{"formula": "LaScPtNiZn4", "sg": "Amm2", "xc": "PET-OMat-S (machine-learned potential)", "formation energy from the elements [eV per atom]": -0.5}